DFT results

At the r2SCAN level, CaLa2GeO (P4/mmm, #123) shows a density of states within about 0.2 eV of the Fermi energy of 0.816 states/eV per atom, a free-carrier plasma energy averaged over all directions of 4.053 eV, an ab-plane unscreened plasma frequency of 4.065 eV, a ħω_p,c of 4.028 eV, a direction-averaged ρλ of 13.23 10⁻¹⁶ Ω m² and a ρλ figure of merit for basal-plane transport of 13.04 10⁻¹⁶ Ω m².
According to TPSS, MgZrPdAg (F-43m) has a density of states within about 0.2 eV of the Fermi energy of 0.795 states/eV per atom and a Fermi-surface average of vF of 3.916 10⁵ m/s.
At the PBEsol level, ZrMoZn4 (F-43m, #216) (+0.5% equibiaxial strain in (111)) shows a density of states within about 0.2 eV of the Fermi energy of 0.447 states/eV per atom, a total energy per atom referenced to zero strain of 0.683 meV per atom and an average in-plane stress (σxx + σyy)/2 (tensile > 0) of 1.444 GPa.
At the HSEsol level, TiWC (Cm) shows a density of states within about 0.2 eV of the Fermi energy of 0.274 states/eV per atom.
At the r2SCAN level, Lu4N3 (I4/mmm, #139) shows a density of states within about 0.2 eV of the Fermi energy of 0.276 states/eV per atom.
At the HSE06 level, Al4Sb3Se (Pmm2, #25) shows a density of states within about 0.2 eV of the Fermi energy of 0.232 states/eV per atom.
At the HSEsol level, CoMn (Pm-3m, #221) shows a density of states within about 0.2 eV of the Fermi energy of 0.859 states/eV per atom, a spin polarization near the Fermi level of -77.27 % and a largest atomic spin magnetic moment of 3.732 Bohr magnetons.
At the revTPSS level, BaSb2O6 (P4/mmm, #123) (under biaxial strain of +2% in the (001) plane, other dimensions fixed) shows a density of states within about 0.2 eV of the Fermi energy of 0.256 states/eV per atom.
According to LAK, Ta3Nb (Fm-3m) has a density of states within about 0.2 eV of the Fermi energy of 1.347 states/eV per atom and a Fermi-surface average of vF of 5.420 10⁵ m/s.
At the HSE06 level, ScHgZnAl (F-43m, #216) (cell parameters taken from ScAgZnAl) shows a density of states within about 0.2 eV of the Fermi energy of 0.216 states/eV per atom and a Fermi-surface average of vF of 5.396 10⁵ m/s.
At the r2SCAN level, Y3LuB4 (Cm, #8) (under biaxial strain of +1.6% in the (001) plane, other dimensions fixed) shows a density of states within about 0.2 eV of the Fermi energy of 0.584 states/eV per atom, a total energy per atom referenced to zero strain of 6.427 meV per atom and an average in-plane stress (σxx + σyy)/2 (tensile > 0) of 3.372 GPa.
According to r2SCAN, Zr2TiNb6 (Fmmm, #69) (at 3 gigapascals) has a density of states within about 0.2 eV of the Fermi energy of 1.491 states/eV per atom.